Calculated properties

Within binary-encounter-Bethe (BEB) theory on G0W0 levels//ωB97X-D3(BJ), gaseous Co(MeCp) (name: (methylcyclopentadienyl)cobalt) (remark: not checked against measurements) is found to have a total electron-impact ionization cross section at 8 eV of 0.289 Å², a total electron-impact ionization cross section at 10 eV of 1.21 Å², a total electron-impact ionization cross section at 12 eV of 2.21 Å², a total electron-impact ionization cross section at 15 eV of 4.40 Å², a total electron-impact ionization cross section at 20 eV of 8.44 Å² and a total electron-impact ionization cross section at 30 eV of 14.3 Å².
The band of the twist of SiH2 bonded to two O (mixed with the bend of OH bonded to two Zn; one mode per cell) at the reacting site after the step O-H* + O-SiH3* → (O)2SiH2* + H2 (earlier: SiH3(NiPr2) binds at O-H and loses NiPr2 as HNiPr2) on amorphous InGaZnO4 with 6.9 OH per nm² (1.2 nm² cell) was studied in PBEsol (remark: not checked against measurements; one small patch, and a learned potential made the glass; the product may have lower forms; rough, from few k-points), where its infrared intensity (per cell, summed over both in-plane directions) equals 23 km/mol.
An O atom (bonded to 1 Hf at 2.01 Å and 2 Zr at 2.18 to 2.20 Å; 2.7 Å from the defect's centre; 1.9 Å into the amorphous Hf0.5Zr0.5O2 from the SiO2/Hf0.5Zr0.5O2 interface nearest the channel's lower face) at an O vacancy (charge 0; 2.8 Å into the amorphous Hf0.5Zr0.5O2 from the SiO2/Hf0.5Zr0.5O2 interface nearest the channel's lower face) in a stack of Hf0.5Zr0.5O2/SiO2 bilayer on (001) silicon was studied in HSE06 ΔSCF (remark: atoms' shifts narrowly missed their lab check; one small model of the interface), where its core-level O 1s binding-energy shift (relative to the same atom without the defect) equals -0.07 eV.
wurtzite ZnO doped with 8.33% Cd on the cation sites (uniform switching path through layered-hexagonal, (0001) film, ε_biax = +2%, one quasirandom Zn44Cd4O48 cell) was studied in HSE06 on r²SCAN+rVV10 geometries (remark: not checked against measurements), where its switching barrier equals 185.6 meV per formula unit.
Within rev-vdW-DF2, the band of the antisymmetric C-H stretch of CH3 bonded to Si and W (2 modes per cell) at the reacting site after the step SiMe3(NMe2) → SiMe3* + NMe2* on pristine W(110) (supercell cross-section 1.1 nm²) (remark: the product may have lower forms) is found to have a mean length of the stretching bonds of 1.103 Å.
Within r2SCAN, an O atom (bonded to 2 In and 2 Zn; 2.68 Å from the defect) at an O vacancy holding two H (charge +2; as one H on metal and a hydroxyl; the missing O was bonded to 2 In and 2 Zn; nearest metals Zn at 1.9 Å, In at 2.1 Å, Zn at 2.6 Å, In at 3.0 Å and In at 3.6 Å) in a-InZnO (In:Zn = 1:1) (remark: such values missed their lab check; a learned potential made the glass) is found to have a quadrupole coupling C_Q of ¹⁷O of 2.13 MHz and a field-gradient asymmetry η of 0.62.
An ordered monolayer of the carboxylic acid C13H10O2 (R-COOH → RCOO* + ½ H2, R = biphenyl-4-yl) on clean nickel (111) surface (Γ = 4.81 molecules nm⁻², 2/cell) was studied in rev-vdW-DF2 (remark: this kind of calculation missed its lab check; such changes were mostly too negative), where its change in work function on coating equals -1.77 eV.
Within rev-vdW-DF2, the H2(a) → 2 H(a) step on a Mo5Si3(110) slab with Si termination (remark: this method missed its lab check; the path may rise further; probably too high; only an estimate, as no saddle converged) is found to have an activation barrier from the adsorbed reactant of 0.16 eV and an energy of the transition state relative to the gas-phase reactant of 0.10 eV.
An O atom (neighbours Ga at 1.78 Å (which has 3 O), Zn at 1.94 Å (4 O), Zn at 2.05 Å (4 O); 2.56 Å from the defect) at an O vacancy (charge +2; the missing O was bonded to 1 Ga and 2 Zn; nearest metals Zn at 2.1 Å, Zn at 2.1 Å, Ga at 2.5 Å, Zn at 2.9 Å and Zn at 3.3 Å) in amorphous Ga-Zn oxide (Ga:Zn = 1:2) (1 eV broadening, energy scale calibrated to ZnO's measured peak) was studied in LAK with a full core hole on r²SCAN geometries (remark: not checked against measurements; a learned potential made the glass; includes a lasting rearrangement of the glass), where its peak cross-section of the O K-edge absorption (1st of 3 peaks) equals 1.02 Mb, its peak cross-section of the O K-edge absorption (2nd of 3 peaks) equals 0.87 Mb and its peak cross-section of the O K-edge absorption (3rd of 3 peaks) equals 0.62 Mb.
aqueous etching of the B–O linkage of the cluster BF2-OSi(OH)3, modelling borosilicate glass, by HF in combination with HCl (1 M pre-complexed etchant, +3 explicit H2O, associative route) was studied in ωB97M-V/SMD//B3LYP-D4 (remark: this method missed its lab check; the change with temperature is unreliable; rough, as its top isn't a saddle), where its Gibbs energy barrier at 80 °C (largest rise from the reactants or any minimum reached first) equals 65.7 kJ/mol and its log10 of the Eyring rate per bond in s⁻¹ (80 °C, 1 mol/L of preassociated etchant) equals 3.1.
A Br-for-O substitution in monoclinic hafnium oxide (charge 0, spin 1/2, on the O site with 3 Hf at a mean 2.08 Å, about C1 symmetry, nucleus: Hf with 7 O at 2.05 to 2.24 Å, 3.47 Å from the atom with the most spin) was studied in HSE06, where its net spin on the atom (in its Voronoi cell) equals 0.011 electrons and its net d spin on the atom (in its PAW sphere) equals 0.011 electrons.
Within r2SCAN, a Ga atom (bonded to 4 O; 3.99 Å from the defect) at an O vacancy (charge 0; the missing O was bonded to 1 In, 1 Ga and 2 Zn; nearest metals Zn at 1.6 Å, Zn at 1.6 Å, In at 2.0 Å, Ga at 2.3 Å and Zn at 3.3 Å) in a-In–Ga–Zn–O with cation ratio In:Ga:Zn = 2:1:3 (remark: such values missed their lab check; a learned potential made the glass) is found to have a quadrupole coupling C_Q of ⁷¹Ga of 13.2 MHz and a field-gradient asymmetry η of 0.79.
the gas-phase dissociative ionization e⁻ + BCl2(OtBu) → BCl(OtBu) + Cl⁺ + 2 e⁻ was studied in CCSD(T)//ωB97X-D3(BJ) (remark: not checked against measurements), where its thermochemical threshold energy at 0 K equals 17.94 eV.
A Ga atom (bonded to 5 O; to 6 O without the defect; 3.90 Å from the defect) at an O vacancy (charge +2; the missing O was bonded to 3 Ga; nearest metals Ga at 1.9 Å, Ga at 2.1 Å, Ga at 2.4 Å, Ga at 3.5 Å and Ga at 3.5 Å) in amorphous Ga2O3 was studied in HSE06 on r²SCAN geometries (remark: such values missed their lab check; a learned potential made the glass), where its quadrupole coupling C_Q of ⁷¹Ga equals 14.8 MHz.
the reaction 2 Ni(iPr-amd)2(g) + 7 AlI3(g) + 13/2 H2(g) → Ni2Al3(s) + 4 Al(iPr-amd)I2(g) + 13 HI(g) (iPr-amd: N,N'-diisopropylacetamidinate) was studied in r²SCAN+rVV10//rev-vdW-DF2 (remark: this method missed its lab check, putting depositions too far uphill), where its electronic reaction energy equals -1.05 eV, its reaction free energy with each gas at 1 bar (200 °C) equals -2.20 eV, its reaction free energy with each gas at 1 bar (300 °C) equals -2.40 eV and its reaction free energy with each gas at 1 bar (400 °C) equals -2.60 eV.
Within HSE06 on r²SCAN geometries, an In atom (bonded to 6 O at 2.06 to 2.41 Å) in a-In–Ga–Zn–O with cation ratio In:Ga:Zn = 2:1:2 (no defects, quench #5) (remark: such values missed their lab check, which had only other elements; a learned potential made the glass) is found to have a quadrupole coupling C_Q of ¹¹⁵In of 240 MHz.
Within r²SCAN ΔSCF on r²SCAN+rVV10 geometries, a surface N atom (bonded to 3 Si; 2.0 Å below the adsorbate-free surface's top heavy atom; N-Si 1.72 to 1.75 Å) beside reacted SiH4 (split into SiH3 (on N) and H (on Si)) on beta-Si3N4 (10-10) (clean surface) (adsorbate coverage of 0.76 per nm²) (remark: its lab check passed, but had no case like this; other products may be lower) is found to have a core-level N 1s binding energy (from the vacuum level of the adsorbate-free surface, calibrated to one measured line) of 402.77 eV, a core-level N 1s binding-energy shift (relative to the substrate's own line) of -0.74 eV, an initial-state part of the N 1s shift (relative to the substrate's own line) of -0.70 eV and a final-state (screening) part of the N 1s shift (relative to the substrate's own line) of -0.04 eV.
An O atom (bonded to 2 In and 1 Ga; 2.54 Å from the defect) at an O vacancy holding one H (charge -1; as H on metal; the missing O was bonded to 2 In, 1 Ga and 1 Zn; nearest metals In at 1.7 Å, Ga at 1.8 Å, Zn at 2.3 Å, In at 2.5 Å and Zn at 3.8 Å) in amorphous In-Ga-Zn oxide (In:Ga:Zn = 4:1:1) was studied in HSE06 on r²SCAN geometries (remark: such values missed their lab check; a learned potential made the glass; metals trap two of the electrons, and in HSE06 such forms are almost never as stable as charge +1), where its quadrupole coupling C_Q of ¹⁷O equals 6.28 MHz.
A Sc-for-Al substitution in alpha-alumina (q = -1, S = 1/2, no electron-phonon scattering, defect density 1e20 cm⁻³, orientational average) was studied in PBEsol (partly with r²SCAN force constants) + T-matrix and Boltzmann transport (remark: the same calculation in r2SCAN missed its lab check on dopants that give free carriers; the defect's scattering is probably a little low; leaves out scattering by the defect's spin or reorientation; sensitive to a small gap between the defect's levels), where its reduction of the lattice thermal conductivity at 300 K equals 14 % and its added thermal resistivity at 300 K equals 4.6 m K/kW.
Within rev-vdW-DF2, the reaction CH3OH* → CH3* + OH* on Rh(111) precovered with 2.5 Me-amd per nm² (1.57 nm² cell, Me-amd: N,N'-dimethylacetamidinate) (remark: not checked against measurements) is found to have a reaction energy (each species adsorbed separately) of -0.10 eV.
The 13 O atoms (those within 4 Å of the defect) at an O vacancy (charge 0; the missing O was bonded to 1 In and 2 Ga; nearest metals Ga at 1.3 Å, Ga at 1.4 Å, In at 2.6 Å, Ga at 3.3 Å and In at 3.7 Å) in a-InGaO (In:Ga = 1:5) was studied in r2SCAN (remark: not checked against measurements; a learned potential made the glass), where its mean initial-state O 1s binding-energy shift (relative to the same atoms without the defect) equals -0.03 eV.
Within ωB97X-D3(BJ), the entrance-channel complex of the gas-phase Pt(CH3)2(CO) + SiH2Cl2 → Pt(SiH2Cl)(CH3)2Cl(CO) oxidative addition (multiplicity: singlet) is found to have a Si-Cl distance (bond that the reaction breaks) of 2.05 Å, a Si-Cl Mayer bond order (bond that the reaction breaks) of 1.17, a Pt-Si distance (bond that the reaction forms) of 2.31 Å, a Pt-Si Mayer bond order (bond that the reaction forms) of 0.76, a Pt-Cl distance (bond that the reaction forms) of 3.33 Å and a Pt-Cl Mayer bond order (bond that the reaction forms) of 0.04.
The band of the umbrella of CH3 bonded to Al and Mo (one mode per cell) at the reacting site after the step AlHMe2 → AlMe2* + H* on pristine Mo(110) (supercell cross-section 1.1 nm²) was studied in PBEsol (remark: such values missed their lab check in r2SCAN+rVV10; the product may have lower forms), where its harmonic wavenumber equals 1173 cm-1.
Ir migration by the vacancy mechanism in ZrN (Fm-3m) (on N's site, paired with a vacancy of N) was studied in r2SCAN, where its Bader charge of Ir (in the lowest state) equals -1.97 e, its magnetic moment of Ir (in the lowest state) equals 0 μB, its relaxation volume (in the lowest state) equals 17.3 Å³ and its shortest Ir-Zr distance (in the lowest state) equals 2.47 Å.